r²SCAN+U run on MnScTiO5 (Cmc21) finished: V/N = 12.1 Å³ per atom